{"compound": "indium gallium zinc oxide", "space_group": "R3m, no. 160", "system": "gallium-site platinum, ordered model, charge -1, Pt relaxed off the site", "method": "DFT (r2SCAN)", "Pt–O distance for the 2 nearest O atoms among the neighbors of Pt and of its initial site [angstrom]": 2.02, "longitudinal force constant between Pt and each of the 2 nearest O atoms neighboring it or its starting site [eV/Å²]": 13.3, "Pt···O contact distance for the 3rd to 4th closest of the O atoms adjacent to Pt or to its site before relaxation [angstrom]": 2.04, "longitudinal spring constant between platinum and its 3rd through 4th nearest oxygen atoms among the neighbors of its relaxed and initial positions [eV/Å²]": 10.7, "d(Pt–O) for the 5th closest O atom among the neighbours of Pt and of its initial site [angstrom]": 2.61, "radial force constant for the 5th shortest Pt–O contact (counting O atoms neighbouring Pt or its unrelaxed site) [eV/Å²]": 1.3}